Crystal	Symmetry	Case	Method	Electronic density of states near the Fermi level (within about 0.2 eV) [states/eV per atom]
Ti5Nb	Cm	(010) surface, 7.1 Å film	GGA-PBE	1.413